Q: What does DFT-HSE06 give for tetragonal Rb2Li2ZrTe4 (P42/mcm)?
A: The calculated smallest direct band-gap energy Eg,dir is 2.26 eV.

Task: estimate the DFT-r2SCAN result for trigonal Pb3InS3Br (P3m1).
Answer: ΔEf -0.67 eV/atom

Task: estimate the DFT-HSE06 result for tetragonal CdBeSiO4 (I-4).
Answer: calculated energy band gap 4.85 eV

Task: estimate the r2SCAN+U result for orthorhombic Li2MnBr4 (Cmmm).
Answer: conduction-band effective mass 1.99 mₑ